Computed values

Formula; Case; Theory; min. Ag-Mo interatomic distance, d_min [angstrom]; Bader charge on the silver solute [e]; GB expansion along the plane normal, referenced to the clean GB [angstrom]
Ag at the Σ19 (116)[1-10] symmetric tilt grain boundary in bcc Mo; substituting for Mo, 1.63 solute atoms per nm²; DFT (r2SCAN); 2.74; -0.38; 0.02